DFT results

Crystal  Space group  Functional  Result
BiSeTi₂  P2₁/c, No. 14  DFT (r2SCAN)  electrons per atom (filled shells, Se 4p) 4.6; band centre from the Fermi level (filled shells, Se 4p) -4.98 eV
PdSiSr₂  Amm2, No. 38  DFT (r2SCAN)  electrons per atom (filled shells, Pd 4d) 9.5; band centre from the Fermi level (filled shells, Pd 4d) -3.23 eV; electrons per atom (filled shells, Si 3p) 3.8; band centre from the Fermi level (filled shells, Si 3p) -1.93 eV
Ca₂GaIn₃Ir₂  Cm, No. 8  DFT (r2SCAN)  electrons per atom (filled shells, Ga 4s) 1.3; band centre from the Fermi level (filled shells, Ga 4s) -6.45 eV; electrons per atom (filled shells, Ga 4p) 2.3; band centre from the Fermi level (filled shells, Ga 4p) -3.02 eV
Ge-III  -  DFT (r2SCAN)  electrons per atom (filled shells, Ge 4s) 1.4; band centre from the valence band top (filled shells, Ge 4s) -8.33 eV; electrons per atom (filled shells, Ge 4p) 2.6; band centre from the valence band top (filled shells, Ge 4p) -3.21 eV
AlLa₂Ni₂  Cmmm, No. 65  DFT (r2SCAN)  electrons per atom (filled shells, Al 3p) 2.0; band centre from the Fermi level (filled shells, Al 3p) -1.74 eV
Pt₃Rh₄  Imm2, No. 44  DFT (r2SCAN)  electrons per atom (filled shells, Rh 4d) 8.1; band centre from the Fermi level (filled shells, Rh 4d) -2.97 eV; electrons per atom (filled shells, Pt 5d) 8.9; band centre from the Fermi level (filled shells, Pt 5d) -3.79 eV
CrO₂₄P₆Sb₃  R3, No. 146  r2SCAN+U  electrons per atom (filled shells, P 3p) 1.1; band centre from the valence band top (filled shells, P 3p) -6.24 eV; electrons per atom (filled shells, O 2p) 5.0; band centre from the valence band top (filled shells, O 2p) -3.88 eV
GaMg₂N₄Sb  Pmn2₁, No. 31  DFT (r2SCAN)  electrons per atom (filled shells, Sb 5p) 1.4; band centre from the valence band top (filled shells, Sb 5p) -3.73 eV; electrons per atom (filled shells, N 2p) 4.6; band centre from the valence band top (filled shells, N 2p) -2.09 eV
honeycomb IrNa₂O₃  -  DFT (r2SCAN)  electrons per atom (filled shells, Ir 5d) 6.8; band centre from the Fermi level (filled shells, Ir 5d) -3.45 eV; electrons per atom (filled shells, O 2p) 5.0; band centre from the Fermi level (filled shells, O 2p) -4.46 eV
AgFeO₈Se₂  C2/m, No. 12  r2SCAN+U  electrons per atom (filled shells, Ag 4d) 9.9; band centre from the valence band top (filled shells, Ag 4d) -0.93 eV; electrons per atom (filled shells, Fe 3d) 5.6; band centre from the valence band top (filled shells, Fe 3d) -6.94 eV; electrons per atom (filled shells, Se 4p) 1.4; band centre from the valence band top (filled shells, Se 4p) -6.72 eV
Cd2(PO4)F  C2/c  DFT (r2SCAN)  electrons per atom (filled shells, F 2p) 5.8; band centre from the valence band top (filled shells, F 2p) -3.05 eV
BiGaSc₂  Cmcm, No. 63  DFT (r2SCAN)  electrons per atom (filled shells, Sc 3d) 1.8; band centre from the Fermi level (filled shells, Sc 3d) -1.77 eV; electrons per atom (filled shells, Ga 4s) 1.2; band centre from the Fermi level (filled shells, Ga 4s) -6.39 eV; electrons per atom (filled shells, Ga 4p) 2.6; band centre from the Fermi level (filled shells, Ga 4p) -2.21 eV
Ir₂La₅  C2/c, No. 15  DFT (r2SCAN)  electrons per atom (filled shells, La 5d) 2.2; band centre from the Fermi level (filled shells, La 5d) -1.78 eV; electrons per atom (filled shells, La 4f) 0.2; band centre from the Fermi level (filled shells, La 4f) -1.88 eV; electrons per atom (filled shells, Ir 5d) 7.9; band centre from the Fermi level (filled shells, Ir 5d) -2.72 eV
LaRu₂Sn₂Y  Cm, No. 8  DFT (r2SCAN)  electrons per atom (filled shells, Ru 4d) 7.5; band centre from the Fermi level (filled shells, Ru 4d) -1.88 eV; electrons per atom (filled shells, Sn 5s) 1.4; band centre from the Fermi level (filled shells, Sn 5s) -7.66 eV; electrons per atom (filled shells, Sn 5p) 2.7; band centre from the Fermi level (filled shells, Sn 5p) -2.67 eV
MgSc₂Zn₁₆  R3m, No. 160  DFT (r2SCAN)  electrons per atom (filled shells, Sc 3d) 2.4; band centre from the Fermi level (filled shells, Sc 3d) -1.56 eV; electrons per atom (filled shells, Zn 3d) 10; band centre from the Fermi level (filled shells, Zn 3d) -7.88 eV
NiPd₃  Pm3̄m, No. 221  DFT (r2SCAN)  electrons per atom (filled shells, Ni 3d) 8.7; band centre from the Fermi level (filled shells, Ni 3d) -2.00 eV; electrons per atom (filled shells, Pd 4d) 9.3; band centre from the Fermi level (filled shells, Pd 4d) -2.92 eV
C₁₈H₃₂Cl₂N₂O₄  P1̄, No. 2  r2SCAN+rVV10  electrons per atom (filled shells, N 2p) 3.1; band centre from the valence band top (filled shells, N 2p) -7.27 eV; electrons per atom (filled shells, Cl 3p) 5.1; band centre from the valence band top (filled shells, Cl 3p) -3.58 eV
AgMg₂Pt  Fm3̄m, No. 225  DFT (r2SCAN)  electrons per atom (filled shells, Pt 5d) 9.5; band centre from the Fermi level (filled shells, Pt 5d) -3.15 eV; electrons per atom (filled shells, Ag 4d) 9.9; band centre from the Fermi level (filled shells, Ag 4d) -5.52 eV
Au₅Ba₂Ga₃  Ibam, No. 72  DFT (r2SCAN)  electrons per atom (filled shells, Ga 4p) 2.5; band centre from the Fermi level (filled shells, Ga 4p) -3.11 eV
Bi₂F₁₁Zn  Ibam, No. 72  DFT (r2SCAN)  electrons per atom (filled shells, F 2p) 5.6; band centre from the Fermi level (filled shells, F 2p) -3.48 eV
Al₂O₉P₂Tl₂  P1̄, No. 2  DFT (r2SCAN)  electrons per atom (filled shells, P 3p) 1.1; band centre from the valence band top (filled shells, P 3p) -5.60 eV; electrons per atom (filled shells, O 2p) 5.1; band centre from the valence band top (filled shells, O 2p) -3.01 eV
C₆H₈Cu₂I₂N₂  P1̄, No. 2  r2SCAN+rVV10  electrons per atom (filled shells, C 2p) 2.6; band centre from the valence band top (filled shells, C 2p) -6.44 eV; electrons per atom (filled shells, I 5p) 5.5; band centre from the valence band top (filled shells, I 5p) -3.03 eV
TiMnCu4In2  P4/mmm  DFT (r2SCAN)  electrons per atom (filled shells, In 5s) 1.3; band centre from the Fermi level (filled shells, In 5s) -6.78 eV; electrons per atom (filled shells, In 5p) 3.0; band centre from the Fermi level (filled shells, In 5p) -3.45 eV
HO₅PSn  P1̄, No. 2  DFT (r2SCAN)  electrons per atom (filled shells, Sn 5s) 0.6; band centre from the valence band top (filled shells, Sn 5s) -7.91 eV; electrons per atom (filled shells, Sn 5p) 0.9; band centre from the valence band top (filled shells, Sn 5p) -5.22 eV; electrons per atom (filled shells, H 1s) 0.3; band centre from the valence band top (filled shells, H 1s) -6.09 eV
V2FeRu  P4/mmm  DFT (r2SCAN)  electrons per atom (filled shells, V 3d) 3.9; band centre from the Fermi level (filled shells, V 3d) -2.47 eV; electrons per atom (filled shells, Fe 3d) 6.7; band centre from the Fermi level (filled shells, Fe 3d) -2.73 eV; electrons per atom (filled shells, Ru 4d) 7.3; band centre from the Fermi level (filled shells, Ru 4d) -3.53 eV
RhTi₄Zr  C2/m, No. 12  DFT (r2SCAN)  electrons per atom (filled shells, Zr 4d) 3.2; band centre from the Fermi level (filled shells, Zr 4d) -1.91 eV; electrons per atom (filled shells, Ti 3d) 2.9; band centre from the Fermi level (filled shells, Ti 3d) -1.41 eV; electrons per atom (filled shells, Rh 4d) 8.3; band centre from the Fermi level (filled shells, Rh 4d) -3.50 eV
C₂₂H₁₅Cl₂O₆P  P1, No. 1  r2SCAN+rVV10  electrons per atom (filled shells, O 2p) 4.7; band centre from the valence band top (filled shells, O 2p) -3.30 eV; electrons per atom (filled shells, Cl 3p) 5.1; band centre from the valence band top (filled shells, Cl 3p) -1.86 eV
FePt₆Rh₅  Immm, No. 71  DFT (r2SCAN)  electrons per atom (filled shells, Fe 3d) 6.4; band centre from the Fermi level (filled shells, Fe 3d) -3.96 eV; electrons per atom (filled shells, Rh 4d) 8.2; band centre from the Fermi level (filled shells, Rh 4d) -2.79 eV; electrons per atom (filled shells, Pt 5d) 8.9; band centre from the Fermi level (filled shells, Pt 5d) -3.87 eV
AlMn₄Zr₅  Pmmm, No. 47  DFT (r2SCAN)  electrons per atom (filled shells, Zr 4d) 3.3; band centre from the Fermi level (filled shells, Zr 4d) -1.53 eV; electrons per atom (filled shells, Mn 3d) 5.6; band centre from the Fermi level (filled shells, Mn 3d) -2.44 eV; electrons per atom (filled shells, Al 3p) 2.4; band centre from the Fermi level (filled shells, Al 3p) -2.47 eV
BaCFO₃Rb  P6̄m2, No. 187  DFT (r2SCAN)  electrons per atom (filled shells, O 2p) 4.9; band centre from the valence band top (filled shells, O 2p) -2.60 eV; electrons per atom (filled shells, F 2p) 5.8; band centre from the valence band top (filled shells, F 2p) -2.61 eV
C₁₅H₁₈ClNO₂  P2₁, No. 4  r2SCAN+rVV10  electrons per atom (filled shells, N 2p) 3.2; band centre from the valence band top (filled shells, N 2p) -6.66 eV; electrons per atom (filled shells, Cl 3p) 5.1; band centre from the valence band top (filled shells, Cl 3p) -3.38 eV
AlBaCu₂Ga₂  Cmcm, No. 63  DFT (r2SCAN)  electrons per atom (filled shells, Ga 4p) 2.7; band centre from the Fermi level (filled shells, Ga 4p) -2.95 eV; electrons per atom (filled shells, Al 3p) 2.6; band centre from the Fermi level (filled shells, Al 3p) -3.42 eV